First-principles data

vitreous Na2Si2O5, one He atom, at one cell's bottleneck, in a ring of 2 Na, 5 Si and 7 O atoms, centred 1.22 Å from the nearest atom of the undisturbed glass, closest contact He to O 2.36 Å by r2SCAN+rVV10 (remark: a learned potential made the glass; bonds of the glass change) => length of the jump through the saddle point 3.4 Å, net displacement of the most displaced host atom in the barrier-crossing event 0.1 Å, barrier height of that single hop above the higher of its two minima, at coarser numerical settings 0.07 eV, energy barrier for that single jump from its lower-energy side at coarser settings 0.18 eV